formula, symmetry, case, method, remark, result
polar o-HfO2 with 3.12% of the cations replaced by Ba and 1.56% of the O sites left vacant as compensation, -, "(001) film, -3% biaxial strain, Hf31BaO63 SQS cell, single domain, axis 1 = long axis, axis 3 ∥ P (fluorite reference)", r2SCAN+rVV10, not checked against measurements, e31 -0.72 C m⁻²; e32 -1.75 C m⁻²; e15 0.00 C m⁻²; e24 0.74 C m⁻²
amorphous Al2O3 with 7.2 OH per nm², -, "reaction [C2H3O2]* + WCl5 → Cl* + [C2H3O2]WCl4* at a full inhibitor layer of acetic acid (bound by AcOH + OH* → C2H3O2* + H2O; 5.4 per nm²), 1.11 nm² cell, gas at 10 Pa", transition-state theory on HSE06-D3(BJ)//r2SCAN+rVV10, "not checked against measurements; from a constrained structure, not a true saddle; one patch of a glass that a learned potential made; the reference layer relaxed to a lower form; the slab has a lower form; with estimated vibrations", "Arrhenius Ea of the reaction from the adsorbed state at 400 °C 2.42 eV; log10 of the forward rate constant from the adsorbed state (s⁻¹) at 400 °C -4.9; log10(forward TOF / s⁻¹) at 400 °C, without the back reaction -9.6"
polar Pca2_1 Hf0.5Zr0.5O2(001) slab between two RhAl(110) electrodes held at the same potential, -, "8 cation planes thick, ordered alloy, CsCl-type RhAl strained to fit the film, abrupt single-domain model, polarization counted from cubic fluorite, at the interface that the polarization points toward", r2SCAN+rVV10, not checked against measurements, "number of contacts from film Zr to electrode Rh, normalized by interface area 7.6 per nm²; closest Zr(film)···Rh(electrode) contact 2.74 Å; mean contact distance d(Zr_film–Rh_electrode) 3.15 Å; number of contacts from film Hf to electrode Rh, normalized by interface area 5.0 per nm²; closest Hf(film)···Rh(electrode) contact 2.84 Å; mean contact distance d(Hf_film–Rh_electrode) 2.98 Å"
amorphous Ga-Zn-O with Ga:Zn = 1:2, -, "Ga atom (neighbours O at 1.81, 1.84 and 1.99 Å; nearest metal Zn at 2.68 Å; 1.67 Å from the defect) with the most spin in its sphere at an O vacancy holding one H (charge 0; as H on metal; the missing O was bonded to 3 Ga; nearest metals Ga at 1.7 Å, Ga at 1.9 Å, Ga at 2.1 Å, Zn at 2.6 Å and Zn at 3.4 Å)", LAK on r2SCAN geometries, not checked against measurements; a learned potential made the glass; it may ionize in a larger cell; the isotropic part lacks core polarization; this form is never the stable one in HSE06, Ga-69 isotropic HFCC 2227 MHz; ⁶⁹Ga principal hyperfine coupling (smallest in magnitude) 2152 MHz; ⁶⁹Ga hyperfine coupling Ayy (intermediate-magnitude principal value) 2156 MHz; largest-magnitude ⁶⁹Ga A-tensor principal component 2373 MHz
reaction (Cp)* → CHCHCHCHCH* on Ni-terminated δ-Ni2Si(100) (axes b < a < c), -, -, RPBE//rev-vdW-DF2, -, activation barrier relative to the adsorbed reactant 1.13 eV
trimolybdenum silicide, "Pm-3n, #223", substitutional C (C_Mo) in the off-centre configuration, r2SCAN + defect scattering theory, not checked against measurements, specific residual resistivity (dilute limit) 16.3 μΩ cm per at.%
defect pyrochlore SrGeO3, -, fully relaxed, DFT (LDA), not checked against measurements; the defect-pyrochlore cell's phonons weren't tested, E − E_perovskite 1456.6 meV per formula unit
one Ni atom on defective free-standing monolayer 1H-MoS2 (a single V_S in the upper face) under 4% biaxial tension, -, -, rev-vdW-DF2 on r2SCAN+rVV10 geometries, the same calculation in r2SCAN+rVV10 missed its lab check, "E_ads at the most favorable site, referenced to the isolated atom, positive for binding 4.63 eV; transition-state energy for penetration relative to the free atom -2.09 eV; most favourable site energy, adatom on the perfect sheet taken as zero -1.05 eV; saddle-point energy for permeation through the sheet, relative to an adatom on the pristine sheet 1.49 eV"
amorphous HfO2 with 6.7 OH per 100 Å² of surface, -, "H2 adsorbed on a full inhibitor layer of ethanol (bound by EtOH + OH* → C2H5O* + H2O; 5.9 per nm²), 1.19 nm² supercell, gas pressure 10 Pa", transition-state theory on optB88-vdW//r2SCAN+rVV10, r2SCAN+rVV10 missed its lab check on layers' densities and losses; one patch of a glass that a learned potential made; the reference surface relaxed to a lower form, "log10 θeq of the intact molecule at 250 °C, neglecting reactions -8.5"
bare (110) face of molybdenum, -, "reaction [C5H7O2]* + Ru(EtCp)2 → EtCp* + [C5H7O2]Ru(EtCp)* (Ru(EtCp)2 = bis(ethylcyclopentadienyl)ruthenium) at a full inhibitor layer of acetylacetone (enol) (bound by Hacac → C5H7O2* + ½ H2; 3.3 per nm²), less one molecule per cell,, 1.54 nm² supercell, gas pressure 10 Pa", transition-state theory on r2SCAN+rVV10, "not checked against measurements; from a constrained structure, not a true saddle; the reference layer relaxed to a lower form; with estimated vibrations", log10(ν / s⁻¹) of the reaction out of the adsorbed state at 250 °C 12.9; log10 of the forward rate constant from the adsorbed state (s⁻¹) at 250 °C -33.4
an O vacancy holding one H in amorphous In-Zn oxide (In:Zn = 2:1), -, "charge +1, with H bonded to In at 1.82 Å, In at 2.27 Å, and 2.81 Å from the nearest O", DFT (r2SCAN), a learned potential made the glass; this method's wavenumbers just missed their lab check, wavenumber of the stiffest harmonic H mode 1466 cm^-1; H Bader charge -0.45 e
niobium metal, "Im-3m, #229", substitutional Ir atom, r2SCAN + defect scattering theory, -, specific residual resistivity (dilute limit) 1.89 μΩ cm per at.%
a-In–Ga–Zn–O with cation ratio In:Ga:Zn = 2:2:1, -, "In atom (bonded to 5 O; to 6 O without the defect; 2.63 Å from the defect) at interstitial H (charge -1; as H on metal; nearest metals Zn at 1.6 Å, In at 2.3 Å, In at 2.6 Å, Ga at 3.4 Å and In at 3.6 Å)", DFT (r2SCAN), "such values missed their lab check, which had only other elements; a learned potential made the glass; usually not the lowest form at this charge", nuclear quadrupole interaction constant C_Q(¹¹⁵In) 222 MHz; quadrupolar asymmetry 0.88
Cu2O(100) with 5.6 bridging OH per nm² (a model of copper's native oxide), -, "reaction O-H* + HfCp(OMe)3 → O-Hf(C5H5)(OMe)2* + MeOH (HfCp(OMe)3 = (cyclopentadienyl)trimethoxohafnium), 1.43 nm² cell", HSE06-D3(BJ)//r2SCAN+rVV10, not checked against measurements, "reaction energy to the adsorbed products, relative to the separated reactants -1.61 eV; reaction energy to the fully separated products, referenced to the separated reactants -1.18 eV; product desorption energy 0.44 eV"
CH3F adsorbed on Al-terminated γ-TiAl(110), -, -, rev-vdW-DF2, -, smallest bond length between F of the adsorbate and Al of the surface 2.24 Å; maximum C–H bond distance in the adsorbate 1.10 Å; length of the C–F bond in the adsorbed state 1.44 Å
vapor-phase conversion of Ru(CH2CHCHCH2)(CO)2 into RuH(CH2CHCHCH2)(NH2)(CO)2 via NH3 oxidative addition, -, -, r2SCAN-D4//ωB97X-D3(BJ), "the same calculation in ωB97M-V missed its lab check on activation energies; part of the path wasn't followed, so the barrier may be higher", activation enthalpy at 298 K relative to the separated reactants on the singlet surface 85.2 kJ/mol
gas-phase reaction TeHCl → Te + HCl, -, -, transition-state theory on CCSD(T)//PBE0-D3(BJ), not checked against measurements; the products need a change of spin, base-10 logarithm of the high-pressure limiting rate constant (in s⁻¹) at 200 °C -4.6; base-10 logarithm of the high-pressure limiting rate constant (in s⁻¹) at 300 °C -1.5; base-10 logarithm of the high-pressure limiting rate constant (in s⁻¹) at 400 °C 0.7
Ru(0001) with adsorbed O3 and no other surface species or termination layer, -, "coverage 0.99 per nm², reacted: split into 3 × O (on Ru), 2 O-O bonds opened", r2SCAN+rVV10, -, shortest O_ads–Ru_surf bond distance 1.96 Å
GaAs (space group F-43m) doped with 6.9×10²⁰ cm⁻³ Si occupying 3.12% of the Ga sublattice, -, "neutral dopants on a regular lattice, r2SCAN cell of the dopant-free crystal, SOC off", DFT (r2SCAN), not checked against measurements; the sampled k-points may miss some valleys, εF − εc for the undoped host with a jellium background at matched electron concentration 0.744 eV
β-trisilicon tetranitride, "P63/m, #176", "substitutional Mn on the Si site, total spin moment of 3 μB in the 0 charge state and 4 μB in the -1 charge state", DD-r2SCAN, "from an extrapolated curve; such barriers missed their lab check, and real ones can be far lower", "hole capture barrier Eb (classical, CCD, initial charge state q = -1) 0.34 eV"
diamond cubic elemental silicon, -, "Se–vacancy pair, charge -1, spin 1/2, about Cs symmetry, nucleus: Si with 4 Si at 2.36 to 2.38 Å, 6.22 Å from the atom with the most spin, mean of 2 alike", r2SCAN on HSE06 geometries, "sensitive to the k-mesh; rough, as it's sensitive to the k-mesh; the isotropic part lacks core polarization", isotropic hyperfine constant a(²⁹Si) -16.1 MHz; ²⁹Si anisotropic hyperfine parameter b (with A∥ = a + 2b) -1.88 MHz
gas-phase reaction WOBr2 → WBr2 + O, -, -, r2SCAN-D4//PBE0-D3(BJ), not checked against measurements; a ground state's spin is unsure, reaction enthalpy ΔrH at T = 298 K 747.8 kJ/mol
amorphous In-Zn-O with In:Zn = 1:5, -, "O atom (neighbours Zn at 1.93 Å (which has 4 O), Zn at 1.96 Å (4 O), In at 2.12 Å (5 O); 2.46 Å from the defect) at interstitial H (charge -1; as H on metal; nearest metals Zn at 1.6 Å, Zn at 1.7 Å, Zn at 2.7 Å, Zn at 2.8 Å and In at 2.8 Å)", r2SCAN ΔSCF, "not checked against measurements; a learned potential made the glass; usually not the lowest form at this charge; without the cell's charged background, about 0.2 eV higher per unit of positive charge", O 1s binding energy relative to the average for oxygen in the defect-free film -0.41 eV
the reaction CHCHO* + O* → CHCO* + OH* on W(110), -, -, r2SCAN+rVV10//rev-vdW-DF2, not checked against measurements, "reaction energy relative to isolated adsorbed species, without coadsorbate interactions 0.75 eV"